## TiAsO3 in C2
r²SCAN+U+rVV10 results
D_calc: 4.17 g/cm³
formation energy with respect to competing phases: 39 meV atom⁻¹

## hexagonal Mn₂Ta₉S₆ (manganese tantalum sulfide) in P-62m, no. 189
r²SCAN+rVV10 results
D_calc: 10.59 g/cm³
formation energy with respect to competing phases: 40 meV atom⁻¹
atomisation energy per atom: 6.68 eV/atom
density of states at the Fermi level: 0.52 per eV per atom

## tetragonal indium antimonate in P-42₁m, no. 113, non-spin-polarized
r2SCAN results
D_calc: 6.81 g/cm³
atomisation energy per atom: 4.43 eV/atom
expt.: InSbO4 (monoclinic): density 6.89 g/cm³

## cubic MgTi₃O₆ (magnesium titanium oxide) in Ia-3, no. 206
r2SCAN results
D_calc: 4.18 g/cm³
formation energy with respect to competing phases: 32 meV atom⁻¹
atomisation energy per atom: 6.45 eV/atom
density of states at the Fermi level: 0.58 per eV per atom